DFT results

Calculations on YScMg4 (Immm) with DFT (r2SCAN) yield a ħω_p of 2.95 eV, a root mean square (RMS) electron velocity on the Fermi surface of 3.26 ×10⁵ m/s, a resistivity–mean free path product (ρλ) of 21.1 ×10⁻¹⁶ Ω m², a min. plasma freq. of 2.57 eV, a maximum plasma frequency of 3.41 eV and a product of bulk resistivity and mean free path (ρ0λ) along the optimal axis of 16.8 ×10⁻¹⁶ Ω m².
With DFT (r2SCAN), we obtain for Sr2Pd6Sb (C2/m) a ħω_p of 3.75 eV, a root mean square (RMS) electron velocity on the Fermi surface of 4.67 ×10⁵ m/s, a resistivity–mean free path product (ρλ) of 17.7 ×10⁻¹⁶ Ω m², a min. plasma freq. of 3.26 eV, a maximum plasma frequency of 4.48 eV and a product of bulk resistivity and mean free path (ρ0λ) along the optimal axis of 13.0 ×10⁻¹⁶ Ω m².